According to GGA-PBEsol, a vanadium-for-Pt substitution (next to 3 Pt and 3 Te) in mitrofanovite Pt₃Te₄ (substitution level 1/12) has a substitution energy E_sub of 0.58 eV. At the HSE level, a Nb-for-Ta substitution in TaPt₂Ni in Pmmn, #59 (substitution level 1/8) shows a substitution energy E_sub of 0.25 eV. At the r²SCAN+D3(BJ) level, Li substituting for W in 2H-WSe2 in P63/mmc (1 in 18) (remark: doubtful) shows a substitution energy E_sub of 2.99 eV. According to HSE, Mo substituting for W in HfWRuC in P-6m2 (1 in 8) has a substitution energy E_sub of 0.03 eV. At the r²SCAN level, a Zn-for-Al substitution (15-fold site) in Fe₃Al₂Si₃ in P1̄, #2 (substitution level 1/8) shows a substitution energy E_sub of 0.94 eV. At the r²SCAN level, a Si-for-Al substitution (next to 3 Ir, 2 Ni and 3 Rh) in IrRhNiAl₃ in P3m1, #156 (substitution level 1/18) shows a substitution energy E_sub of 0.90 eV. At the SevenNet-0 (machine-learned potential) level, a Ni-for-Ir substitution (next to 12 Ir) in NbIr₇ in Fm3̄m, #225 (substitution level 1/28) shows a substitution energy E_sub of 0.34 eV. According to GGA-PBEsol, a P-for-Te substitution (4-fold site) in Nb₃Sb₂Te₅ in I4̄3m, #217 (substitution level 1/20) has a substitution energy E_sub of 1.19 eV. According to MS-PBEl, a W-for-Cd substitution in CdAs₂ in I4₁22, #98 (substitution level 1/8) (remark: doubtful: it includes the strain energy of another functional's geometry) has a substitution energy E_sub of 3.83 eV. According to MS0, a Mn-for-Nb substitution in tetragonal YNbO₄ (substitution level 1/10) (remark: doubtful: it includes the strain energy of another functional's geometry) has a substitution energy E_sub of 4.92 eV. According to SOGGA, a Mo-for-W substitution in WRh₃ in P6₃/mmc, #194 (substitution level 1/6) (remark: doubtful: it includes the strain energy of another functional's geometry) has a substitution energy E_sub of 0.11 eV. According to GGA-PBEsol, Al substituting for Si (next to 2 Hf, 2 Mo and 2 Pt) in HfMoPt4Si6 in Pm (1 in 12) has a substitution energy E_sub of 0.71 eV. According to r²SCAN+SOC, a vanadium-for-Ti substitution in MgTiCu₄In₂ in P4/mmm, #123 (substitution level 1/4) has a substitution energy E_sub of 1.16 eV. At the r²SCAN+rVV10 level, a Ga-for-Ni substitution (next to 7 Al, 1 Cu and 6 Ni) in Ni₆CuAl₅ in C2/m, #12 (substitution level 1/12) (remark: doubtful) shows a substitution energy E_sub of 1.23 eV. At the SevenNet-l3i5 (machine-learned potential) level, a Cr-for-Ge substitution in WGe₂ in I4/mmm, #139 (substitution level 1/18) shows a substitution energy E_sub of 0.80 eV. According to DFT-LDA, a Zr-for-W substitution in WP₂ in Cmc2₁, #36 (substitution level 1/12) (remark: doubtful: it includes the strain energy of another functional's geometry) has a substitution energy E_sub of -0.93 eV.